{"compound": "WS2", "space_group": "R-3m", "method": "r2SCAN+D4", "D_calc [g/cc]": 7.22, "decomposition energy ΔEd (compound minus competing phases) [meV/atom]": 10, "lab value": "WS2 (hexagonal, P63/mmc): density = 7.5 g/cm³ (298 K)"}
{"compound": "Ba2NdAlO5", "space_group": "P21, No. 4", "method": "r²SCAN", "D_calc [g/cc]": 5.78, "decomposition energy ΔEd (compound minus competing phases) [meV/atom]": 14}
{"compound": "Ti2CuBe2", "space_group": "P4/mbm", "method": "r²SCAN", "D_calc [g/cc]": 4.75, "cohesive energy (E_coh) [eV atom⁻¹]": 4.33, "density of states at the Fermi energy [per eV per atom]": 0.572}
{"compound": "Li6Zr4S11", "space_group": "C2/m", "method": "r²SCAN", "D_calc [g/cc]": 3.20, "decomposition energy ΔEd (compound minus competing phases) [meV/atom]": 23, "cohesive energy (E_coh) [eV atom⁻¹]": 4.80}
{"compound": "WS4", "space_group": "Cm, No. 8", "method": "r2SCAN+rVV10", "D_calc [g/cc]": 5.00, "decomposition energy ΔEd (compound minus competing phases) [meV/atom]": 47, "cohesive energy (E_coh) [eV atom⁻¹]": 4.64}
{"compound": "NaAlS2", "space_group": "I4/mcm, No. 140", "method": "PBEsol", "D_calc [g/cc]": 2.44}
{"compound": "Ca3GeSe2S2", "space_group": "Cm, No. 8", "method": "r²SCAN", "D_calc [g/cc]": 3.49, "decomposition energy ΔEd (compound minus competing phases) [meV/atom]": 41, "cohesive energy (E_coh) [eV atom⁻¹]": 4.47}
{"compound": "rock-salt LaP", "method": "r2SCAN+rVV10", "D_calc [g/cc]": 5.10, "decomposition energy ΔEd (compound minus competing phases) [meV/atom]": -237, "cohesive energy (E_coh) [eV atom⁻¹]": 5.71, "lab value": "density = 5.18 g/cm³ (cubic, theoretical density), cohesive energy = 1050 kJ/mol, or 5.441 eV per atom (heats of formation)"}
{"compound": "ScTlPo2", "space_group": "R-3m, No. 166", "method": "r²SCAN", "D_calc [g/cc]": 8.12, "decomposition energy ΔEd (compound minus competing phases) [meV/atom]": -41, "cohesive energy (E_coh) [eV atom⁻¹]": 3.46}
{"compound": "YRhGa", "space_group": "Pnma, No. 62", "method": "r²SCAN", "D_calc [g/cc]": 7.69, "cohesive energy (E_coh) [eV atom⁻¹]": 5.08, "density of states at the Fermi energy [per eV per atom]": 0.57}
{"compound": "SnSeS", "space_group": "R-3m, No. 166", "method": "rev-vdW-DF2", "D_calc [g/cc]": 5.04}
{"compound": "Sr3MoN4", "space_group": "R3c, No. 161", "method": "r²SCAN", "D_calc [g/cc]": 5.04, "cohesive energy (E_coh) [eV atom⁻¹]": 4.75}